Crystal & System & Functional & Remark & Energy referenced to the wurtzite polymorph [meV per formula unit] \\
\hline
layered hexagonal (held flat) AlN with Mg on 25% of the cation sites and Zr on 25% of the cation sites, with the dopants confined to every second basal plane & relaxed lattice, Al₂₄Mg₁₂Zr₁₂N₄₈ simulation cell & r2SCAN & not checked against measurements & 77.6 \\